DFT results

Compound  Space group  Case  Method  Remark  Result
orthorhombic NbTi₃O₈  Cmmm  neutral Ti vacancy (VTi) (site 2 of 2), 24-atom simulation cell, with respect to the elemental phases  SevenNet-0 (machine-learned potential)  -  E_f 8.80 eV
trigonal ScInGaN₃(112̄0) slab  P3m1  6.3 Å thin film  r²SCAN  -  EA 4.46 eV
hexagonal scandium monotelluride (ScTe)  P6₃/mmc  substitutional Y impurity at the Sc site (YSc), dopant: Y, 6.25%  GGA-PBEsol  -  near-Fermi-level density of states (DOS, window half-width ≈ 0.4 eV) 0.558 states/eV per atom
monoclinic WMo₃S₄Se₄  Cm  -  optB88-vdW  -  calculated max. energy gap near EF 0.769 eV; calculated energy gap between occupied and unoccupied states 0.769 eV
B2 ScRu(110) slab  -  18.2 Å thin film  GGA-PBE  -  surface energy γ 1.85 J/m²
rhombohedral HfTi₄N₅  R3̄m  neutral Ti-on-Hf antisite defect (TiHf), 40-atom simulation cell, with respect to the elemental phases  r²SCAN  doubtful  E_f -0.33 eV
monoclinic Nb₃Mo₄(110) slab  C2/m  4.4 Å thin film  GGA-PBEsol  -  work function 4.35 eV
rhombohedral indium gallium zinc oxide (InGaZnO₄)  R3m  substitutional Cd impurity at the Ga site (CdGa), 1-in-4 replacement  r²SCAN  doubtful  total spin moment per cell 0.995 μ_B